First-principles data

| Crystal | Space group | System | Functional | Result |
|---|---|---|---|---|
| Tm2Cu2In | P4/mbm | (110) surface, ending in Tm over 2 In and, on the other side, ending in Cu over Tm2Cu2 | r2SCAN | avg. surface energy γs 1.43 J m⁻²; isotropic part of the mean tensile surface stress 1.0 N/m |
| C12H12CdN12 | P-1, no. 2 | (0 0 1)-oriented surface, N-terminated, with C (out of CH) and C beneath and, on the other side, terminated by H (out of CH), with N, C, H, C, NH, H, C, NH, C, H, H, C, NH, C, H, NH, C, H, C, N, N, CH and C beneath | r2SCAN+rVV10 | avg. surface energy γs 0.25 J m⁻²; energy of occupied surface states above the valence band maximum 0.32 eV; isotropic part of the mean tensile surface stress 0.1 N/m |
| Ca3Ir4Ge4 | I-43m, no. 217 | (1 0 0)-oriented surface, terminated by 2 Ir, with 2 Ge beneath and, on the other side, terminated by 3 Ca, with 2 Ir beneath | r2SCAN | avg. surface energy γs 1.46 J m⁻²; isotropic part of the mean tensile surface stress 0.1 N/m |
| PdPtAgZn | P4mm, no. 99 | (0 0 1)-oriented surface, Pd-terminated, with Zn beneath and, on the other side, Ag-terminated, with Pt beneath | r2SCAN | avg. surface energy γs 1.38 J m⁻²; isotropic part of the mean tensile surface stress 1.3 N/m |
| LaRhGe3 | I4mm, no. 107 | (1 0 1)-oriented surface, terminated by half a plane of La, with Ge beneath | r2SCAN | avg. surface energy γs 1.18 J m⁻²; isotropic part of the mean tensile surface stress 1.6 N/m |
| SrPtIn6 | P4/mmm, no. 123 | (1 0 0)-oriented surface, SrPtIn2-terminated, with 4 In beneath and, on the other side, terminated by 4 In, with SrPtIn2 beneath | r2SCAN | avg. surface energy γs 0.69 J m⁻²; isotropic part of the mean tensile surface stress 1.4 N/m |
| ScInTe2 | R3m, no. 160 | (10-11)-oriented surface, Te-terminated, with In beneath and, on the other side, Te-terminated, with Sc beneath | r2SCAN+rVV10 | avg. surface energy γs 0.50 J m⁻²; isotropic part of the mean tensile surface stress 0.3 N/m |
| TiTa3N4 | Pm-3m, no. 221 | (2 1 1)-oriented surface, Ta2N2-terminated, with TiTaN2 beneath and, on the other side, TiTaN2-terminated, with Ta2N2 beneath | r2SCAN | avg. surface energy γs 1.89 J m⁻²; isotropic part of the mean tensile surface stress 1.0 N/m |
| stannite-type Cu2FeSnSe4 | - | (1 1 0)-oriented surface, terminated by half a plane of Se, with 2 Cu beneath and, on the other side, terminated by half a plane of Se, with FeSnSe2 beneath | r2SCAN | avg. surface energy γs 0.50 J m⁻²; isotropic part of the mean tensile surface stress 0.8 N/m |
| Ca5Ag4Zn | P4/mmm, no. 123 | (0 0 1)-oriented surface, Ca-terminated, with Zn beneath and, on the other side, Ag-terminated, with Ca, Ag, Ca, Ag, Ca and Ag beneath | r2SCAN | avg. surface energy γs 0.77 J m⁻²; isotropic part of the mean tensile surface stress 0.2 N/m |